{"formula": "Ca4GeSe5", "sg": "I4", "xc": "PET-OMAD-S (machine-learned potential)", "remark": "without LO-TO splitting", "highest-frequency Γ mode without LO–TO splitting [1/cm]": 204}
{"formula": "MoGe", "sg": "P213", "xc": "DFT (PBEsol)", "remark": "without LO-TO splitting", "highest-frequency Γ mode without LO–TO splitting [1/cm]": 308}
{"formula": "GaMg2Si", "sg": "Amm2", "case": "-1.5% uniaxial strain parallel to [100]", "xc": "SevenNet-l3i5 (machine-learned potential)", "remark": "without LO-TO splitting", "highest-frequency Γ mode without LO–TO splitting [1/cm]": 289}
{"formula": "C54 TiSi2", "sg": "Fddd", "case": "-1.2% uniaxial strain parallel to [100]", "xc": "DFT (PBEsol)", "remark": "without LO-TO splitting", "highest-frequency Γ mode without LO–TO splitting [1/cm]": 443}
{"formula": "MgGeP2O8", "sg": "C2/m", "case": "-2% uniaxial strain along [001]", "xc": "r2SCAN meta-GGA", "remark": "without LO-TO splitting", "highest-frequency Γ mode without LO–TO splitting [1/cm]": 1256}
{"formula": "ScLiO2", "sg": "I-42d", "xc": "r2SCAN meta-GGA", "remark": "without LO-TO splitting", "highest-frequency Γ mode without LO–TO splitting [1/cm]": 661}
{"formula": "SbCoF6", "sg": "R-3", "xc": "PET-OMat-S (machine-learned potential)", "remark": "without LO-TO splitting", "highest-frequency Γ mode without LO–TO splitting [1/cm]": 492}
{"formula": "Mg3CaP2N6", "sg": "P1", "xc": "r2SCAN meta-GGA", "remark": "without LO-TO splitting", "highest-frequency Γ mode without LO–TO splitting [1/cm]": 1020}
{"formula": "Ga3GeSe2", "sg": "Immm", "xc": "DFT (PBEsol)", "remark": "without LO-TO splitting", "highest-frequency Γ mode without LO–TO splitting [1/cm]": 182}
{"formula": "Pt5Os", "sg": "Cmmm", "xc": "DFT (PBEsol)", "remark": "without LO-TO splitting", "highest-frequency Γ mode without LO–TO splitting [1/cm]": 193}
{"formula": "Al3InSc2N6", "sg": "P-3m1", "case": "-0.8% biaxial strain parallel to (0001)", "xc": "r2SCAN meta-GGA", "remark": "without LO-TO splitting", "highest-frequency Γ mode without LO–TO splitting [1/cm]": 770}
{"formula": "MoTiGeC3", "sg": "P3m1", "case": "+0.8% biaxial strain parallel to (0001)", "xc": "PET-MAD-S 1.6 (machine-learned potential)", "remark": "without LO-TO splitting", "highest-frequency Γ mode without LO–TO splitting [1/cm]": 715}